Calculations on the Ti_Si–Mg_Si pair in 4H-SiC (P6_3mc, No. 186) (4H polytype, charge 0, spin 1, on the quasi-cubic site of Si and the quasi-cubic site of Si, about C1 symmetry, nucleus: C with 3 Si at 1.85 to 1.87 Å and 1 Mg at 2.14 Å, with the most spin) with HSE06 (remark: the ground state is unsure) yield a smallest-magnitude principal component of the carbon-13 HFC tensor of -2.51 MHz, a principal ¹³C hyperfine coupling constant of intermediate magnitude of -3.70 MHz, a ¹³C hyperfine tensor eigenvalue with the largest absolute value of 68.4 MHz and a core polarisation term of the ¹³C isotropic HFCC of -27.9 MHz.
Calculations on substitutional manganese in cubic diamond (carbon) (charge 0, spin 1/2, about D2d symmetry, nucleus: C with 4 C at 1.54 Å, 3.57 Å from the atom with the most spin, mean of 2 alike) with HSE06 yield a smallest-magnitude principal component of the carbon-13 HFC tensor of -0.18 MHz, a principal ¹³C hyperfine coupling constant of intermediate magnitude of -0.23 MHz, a ¹³C hyperfine tensor eigenvalue with the largest absolute value of 1.37 MHz and a core polarisation term of the ¹³C isotropic HFCC of -0.03 MHz.